Ga1 In3 Te4, isolated sheet, strained -1.5% along both in-plane axes
functional: HSE06
electron affinity (EA): 3.73 eV

Mo1 S1 Se1, isolated sheet
functional: PBEsol
remark: doubtful
electron affinity (EA): 4.37 eV

S1 Se1 Sn1, isolated sheet
functional: LAK
remark: doubtful
electron affinity (EA): 4.91 eV

Hf1 S2 Se2 Zr1, isolated sheet, strained -1.5% along both in-plane axes
functional: PBEsol
electron affinity (EA): 5.31 eV